HSE06 predicts that CrAg8 [I4/mmm] has a calculated band gap of 0.00 eV.
PBEsol predicts that TaW2B4 [Immm] has a DOS within ~0.2 eV of E_F of 0.305 states/eV per atom, a G_H of 217.9 GPa, a VRH Young's modulus of 540.0 GPa, a Poisson's ratio (Voigt–Reuss–Hill average) of 0.239, a v_L (polycrystal) of 6.633 km s⁻¹ and a transverse sound velocity v_t of the polycrystalline aggregate of 3.884 km s⁻¹.
HISS gives SrYPt2P2(11-20) surface [P-3m1] (6.1 Å film) a work function of 4.19 eV.
r2SCAN+D3(BJ)-ATM predicts that orthorhombic SrCuO2(1 0 0) surface (3.6 Å film) has a surface energy γ of 0.98 J m⁻².
MS2 gives ZrGeSi2O8 [Pm] a calculated band gap of 1.85 eV.
optB88-vdW gives Ta2W3(0 0 1) surface [P4/mmm] (8.0 Å film) a calculated band gap of 0.00 eV.
SOGGA gives the (10-10) surface of Ta4W5 [P-3m1] (15.7 Å film) a work function of 4.14 eV.
r2SCAN gives a copper-on-silicon substitution in B20 CoSi [P213] (1 in 16) (remark: doubtful: the moment doesn't fit the electron count, so bands are partly filled on this k-mesh) a net spin magnetization integrated over the cell of 3.843 Bohr magnetons and a highest spin magnetic moment among all atomic sites of 0.571 Bohr magnetons.